Calculated properties

low-density non-crystalline InGaZnO4 (mass density 5.53 g/cm³), Ga atom (bonded to 4 O; to 5 O without the defect; 2.24 Å from the defect) at an O vacancy holding one H (charge -1; as H on metal; the missing O was bonded to 1 Ga and 3 Zn; nearest metals Zn at 2.0 Å, Ga at 2.2 Å, Zn at 2.5 Å, Zn at 2.5 Å and Zn at 2.7 Å) | LAK on r2SCAN geometries (remark: such values missed their lab check; a learned potential made the glass; it may ionize in a larger cell; metals trap two of the electrons, and in HSE06 such forms are almost never as stable as charge +1) | ⁷¹Ga quadrupolar coupling constant C_Q 42.8 MHz
substrate-free HfO2 film 5 cation layers thick, cut parallel to the (111) plane of the monoclinic P21/c crystal, bare | r2SCAN+rVV10 (remark: not checked against measurements) | separation of cation layers 1 and 2 (layer 1 outermost, mean of the two faces) 2.803 angstrom | separation of cation layers 2 and 3 (layer 1 outermost, mean of the two faces) 2.815 angstrom
β-Si3N4(0001) surface terminated with 6.0 NH2 and 6.0 NH per nm², band of the antisymmetric N-H stretch of weakly hydrogen-bonded NH2 bonded to Si (4 modes per cell) at the reacting site before the step N-MoF5* + NH3 → N-MoF4(NH2)* + HF (earlier: MoF6 binds at N-H and loses F as HF; one surface proton had also moved), 1.5 nm² cell | DFT (PBEsol) (remark: not checked against measurements) | surface-normal component of the infrared intensity per cell 30 km/mol
In_2 on the (101) face of α-cristobalite SiO2, single silanol number 4.9 OH/nm², lowest form found, unreacted with the surface | r2SCAN+rVV10 (remark: this method missed its lab check) | island binding energy per atom with respect to well-separated adatoms (> 0 if bound) 0.40 eV | detachment energy of one atom to an isolated adatom 0.80 eV | average binding energy per atom of the supported cluster, free-atom reference (positive = bound) 1.08 eV
CH3NC(CH3)NCH2 on the (10-11) surface of ruthenium | rev-vdW-DF2 | ΔE_ZPE upon adsorption 0 eV | net Bader charge of the adsorbate -0.61 e | adsorption-induced work function change at a coverage of one adsorbate per 0.93 nm² -1.49 eV | highest-frequency harmonic mode of the adsorbate 3064 1/cm
surface reaction MoF5* + Al* ⟶ MoF4* + AlF* on the Mo(110) slab | optB88-vdW//rev-vdW-DF2 (remark: this method puts whole depositions too far uphill) | ΔrE for separately adsorbed species -1.30 eV
hydroxylated wz-ZnO(0001) (5.6 μ-OH nm⁻²), surface O atom (bonded to H and Zn, and to Zn of the adsorbate; 0.6 Å above the adsorbate-free surface's top heavy atom) beside the adsorbed product of the step O-ZnEt* + O3 → O-Zn(OOOEt)* (earlier: ZnEt2 binds at O-H and loses Et as C2H6), coverage 0.92 per nm² | r2SCAN on r2SCAN+rVV10 geometries (remark: the slab has an unscreened polarization field; the product may have lower forms) | ground-state QTAIM charge of O -1.27 e | Bader charge on core-ionised O, counting the hole's positive charge -0.82 e
a Ta vacancy in a stack of monoclinic HfO2(001) between TaN(001) electrodes, in the electrode's outer plane at interface 1, at a site bonded to 4 N + 1 O, 7.5×10¹³ per cm² | LAK (remark: one site in one model; includes another atom's leaving its site; another form of the defect shifts it differently; includes a wider rearrangement of the stack; only its sign was checked against measurements) | shift in electron barrier height (positive if the EWF increases) -0.12 eV
4H-carborundum, phosphorus incorporated on the silicon sublattice (PSi), 4H polytype, quasi-cubic (k) Si site, charge +1, no free-carrier scattering, averaged over directions | HSE06 (partly with r2SCAN force constants) + T-matrix and Boltzmann transport (remark: the same calculation in r2SCAN missed its lab check on dopants that give free carriers; the defect's scattering is probably a little low) | κL at 300 K with 1 × 10¹⁷ defects/cm³ 472 W/m·K | kL (300 K, defect conc. 1e18 cm⁻³) 471 W/m·K | κL at 300 K with 1 × 10¹⁹ defects/cm³ 469 W/m·K | 300 K lattice thermal conductivity at a defect density of 1E20 cm-3 452 W/m·K | 300 K lattice thermal conductivity at a defect density of 1E21 cm-3 359 W/m·K
Si–O bond cleavage in Si(OH)2F-OSi(OH)3 (a cluster model of SiO2) by H2PO4⁻ in aqueous solution, 3 further explicit waters, etchant at 1 mol/L, associative path | LC-ωPBE-D3(BJ)/SMD//B3LYP-D4 (remark: this method missed its lab check) | ΔG of the reactant complex vs. separated reactants (25 °C) -18.5 kJ/mol | G(TS1) − G(separated reactants) for Si–O formation at 25 °C 12.7 kJ/mol | free energy of the adduct intermediate relative to the isolated reactants at 25 °C 0.2 kJ/mol | Gibbs free energy ΔG at 25 °C of the second transition state, in which the Si–O bond breaks and H is transferred, referenced to infinitely separated reactants 30.3 kJ/mol | Gibbs free energy of the product complex relative to the separated reactants at 25 °C 1.1 kJ/mol
amorphous In-Ga-Zn oxide (In:Ga:Zn = 3:1:1), O atom (of a hydroxyl; neighbours Ga at 1.85 Å (which has 4 O), In at 2.10 Å (5 O); H at 0.997 Å; 1.0 Å from the defect) at interstitial H (charge -1; as a hydroxyl; nearest metals Ga at 2.5 Å, In at 2.7 Å, In at 3.0 Å, In at 3.0 Å and In at 3.3 Å) | r2SCAN meta-GGA (remark: not checked against measurements; a learned potential made the glass; it may ionize in a larger cell; metals trap two of the electrons, and in HSE06 such forms are almost never as stable as charge +1; includes a lasting rearrangement of the glass; without the cell's charged background, about 0.2 eV higher per unit of positive charge; with the core hole its sign may differ) | ΔEB(O 1s, initial state) with respect to the pristine-film O average 0.84 eV | O 1s binding energy shift in the initial-state approximation, relative to the same atom without the defect 0.26 eV
Si(100) 2×1 with both atoms of every dimer bearing one H, etch step (*Si)SiCl3 + HCl(g) → *SiH + SiCl4(g) (HCl breaking the last Si-Si back bond; once the site has reacted with 2 HCl), 1.18 nm² cell | r2SCAN+rVV10 (remark: this method missed its lab check on barriers; a lower path may exist; other bonds change too) | forward activation barrier starting from the adsorbed reactant 2.22 eV | transition-state energy vs. reactants at infinite separation 2.06 eV | backward barrier from the adsorbed product state 1.68 eV